## SiC in P3m1, -2% biaxial strain in the (11-20) plane
MGGAC results
electron band mass: 0.36 m_0
lab value: unstrained SiC (α, P63mc): electron mass = 0.6 m_e (averaged effective mass)

## trigonal AlGa₂P₃ in P3m1, no. 156
DFT (r2SCAN) results
computed energy band gap: 1.78 eV

## RePt6Zn in P4/mmm
DFT (LDA) results
electronic density of states near the Fermi level (within about 0.2 eV): 0.796 states/eV per atom

## trigonal HgPb₅S₃Te₃ in P3m1, no. 156
DFT (r2SCAN) results
electron band mass: 0.39 m_0